Calculated properties

A substitutional sodium impurity at the titanium site (Na_Ti) in tetragonal BaTiO3 was studied in DFT-r2SCAN (remark: the perfect host is probably unstable at 0 K), where its Q_Bader(Na), q = +1 equals 0.87 e.